Calculated properties

- gas-phase ion-pair formation e⁻ + TaCl5(NMe3) → TaCl5⁻ + NMe3⁺ + e⁻: B2GP-PLYP-D3(BJ)//ωB97X-D3(BJ) (remark: not checked against measurements) thermochemical threshold energy at 0 K 6.45 eV
- gas-phase ion-pair formation e⁻ + TeMeBr → TeMe⁺ + Br⁻ + e⁻: CCSD(T)//ωB97X-D3(BJ) (remark: not checked against measurements) thermochemical threshold energy at 0 K 7.19 eV
- gas-phase dissociative ionization e⁻ + RhCp(C2Me2)(CO) → RhCp(C2Me2)⁺ + CO + 2 e⁻, C2Me2: 2-butyne: B2GP-PLYP-D3(BJ)//ωB97X-D3(BJ) (remark: not checked against measurements) thermochemical threshold energy at 0 K 8.38 eV
- gas-phase ion-pair formation e⁻ + ZnEt2(OH2) → ZnEt(OH2)⁺ + C2H5⁻ + e⁻: ωB97M-V//ωB97X-D3(BJ) (remark: not checked against measurements) thermochemical threshold energy at 0 K 8.60 eV
- I atom elimination from SiBr2I upon gas-phase electron capture to leave the SiBr2⁻ anion: B2GP-PLYP-D3(BJ)//ωB97X-D3(BJ) (remark: not checked against measurements) thermochemical threshold energy at 0 K 0.08 eV
- Cl atom elimination from MoOCl upon gas-phase electron capture to leave the MoO⁻ anion: B2GP-PLYP-D3(BJ)//ωB97X-D3(BJ) (remark: not checked against measurements; a ground state's spin is unsure) thermochemical threshold energy at 0 K 3.74 eV
- gas-phase dissociative ionization e⁻ + SnMeF2 → SnF2⁺ + CH3 + 2 e⁻: CCSD(T)//ωB97X-D3(BJ) (remark: not checked against measurements) thermochemical threshold energy at 0 K 11.87 eV
- gas-phase dissociative ionization e⁻ + W(CO)5(NCMe) → W(CO)4(NCMe) + CO⁺ + 2 e⁻, NCMe: acetonitrile: r2SCAN-D4//ωB97X-D3(BJ) (remark: not checked against measurements) thermochemical threshold energy at 0 K 15.78 eV
- gas-phase dissociative electron attachment e⁻ + SnCl2(OMe) → SnCl(OMe) + Cl⁻: B2GP-PLYP-D3(BJ)//ωB97X-D3(BJ) (remark: not checked against measurements) thermochemical threshold energy at 0 K -1.83 eV
- gas-phase ion-pair formation e⁻ + Nb(NtBu)(NEt2)3 → Nb(NtBu)(NEt2)2⁻ + NEt2⁺ (rearranged) + e⁻: ωB97M-V//ωB97X-D3(BJ) (remark: not checked against measurements) thermochemical threshold energy at 0 K 8.16 eV
- gas-phase dissociative electron attachment e⁻ + AlMe → Al⁻ + CH3: ωB97M-V//ωB97X-D3(BJ) (remark: not checked against measurements) thermochemical threshold energy at 0 K 2.80 eV
- the gas-phase dissociative ionization e⁻ + Ta(NEt2) → Ta⁺ + NEt2 + 2 e⁻: CCSD(T)//ωB97X-D3(BJ) (remark: not checked against measurements; an atom's spin-orbit lowering may be too small) thermochemical threshold energy at 0 K 11.17 eV